First-principles data

[r2SCAN+rVV10] ClF6O2Os (space group Pmmn): enthalpy of formation = -1.35 eV atom⁻¹
[DFT-r2SCAN] Nb5Ni2Os11 (space group Cmmm): enthalpy of formation = -0.14 eV atom⁻¹
[DFT-r2SCAN] Li5Mn4Sb4 (space group P4mm): enthalpy of formation = -0.46 eV atom⁻¹
[DFT-r2SCAN] AgSbTe2 (space group R-3m): enthalpy of formation = -0.10 eV atom⁻¹ [lab value: AgSbTe2 (Fm-3m): formation enthalpy = -44.5 kJ/mol (298 K, EMF)]
[DFT-r2SCAN] C5Ta3UW (space group R3m): enthalpy of formation = -0.49 eV atom⁻¹
[DFT-r2SCAN] Na2Nb3Tc3Te6 (space group P-6): enthalpy of formation = -0.60 eV atom⁻¹
[DFT-r2SCAN] CMoTa (space group P31m): enthalpy of formation = -0.42 eV atom⁻¹
[DFT-HSE06] LuHfO3F (space group Pc): enthalpy of formation = -3.73 eV atom⁻¹
[DFT-r2SCAN] Pt2VZn (space group I4/mmm): enthalpy of formation = -0.61 eV atom⁻¹
[r2SCAN+U] Cs6FeMo2O10 (space group P-1): enthalpy of formation = -1.96 eV atom⁻¹
[DFT-r2SCAN] Sr6Ni2O9 (space group I4/m): enthalpy of formation = -2.40 eV atom⁻¹
[DFT-HSE06] AuLuO2 (space group P63/mmc): enthalpy of formation = -2.29 eV atom⁻¹
[DFT-r2SCAN] AuCN (space group P6mm): enthalpy of formation = 0.35 eV atom⁻¹
[DFT-r2SCAN] SbSiZr (space group Cmcm): enthalpy of formation = -0.38 eV atom⁻¹
[r2SCAN+rVV10] MgS (space group P63/mmc): enthalpy of formation = -1.63 eV atom⁻¹ [lab value: MgS (niningerite, Fm-3m): formation enthalpy = -348 kJ/mol (298.15 K)]
[r2SCAN+rVV10] Fr4HgSb2 (space group R-3m): enthalpy of formation = -0.54 eV atom⁻¹
[r2SCAN+U] CsO2 (space group Immm): enthalpy of formation = -1.05 eV atom⁻¹ [lab value: CsO2 (I4/mmm): formation enthalpy = -286.2 kJ/mol (single crystal, 298 K)]
[rev-vdW-DF2] LuTe3 (space group Cmcm): enthalpy of formation = -0.81 eV atom⁻¹
[DFT-PBE] I13In3Li4 (space group P-43m): enthalpy of formation = -0.78 eV atom⁻¹
[DFT-r2SCAN] N3Re4V (space group P-6m2): enthalpy of formation = -0.40 eV atom⁻¹
[DFT-r2SCAN] F14Sr4Zn3 (space group P-62m): enthalpy of formation = -3.53 eV atom⁻¹
[r2SCAN+rVV10] ORb2Se2Sn (space group C2/m): enthalpy of formation = -1.30 eV atom⁻¹
[DFT-r2SCAN] AgF4H (space group C2/m): enthalpy of formation = -1.29 eV atom⁻¹
[r2SCAN+rVV10] K2SeBr6 (space group Fm-3m): enthalpy of formation = -1.01 eV atom⁻¹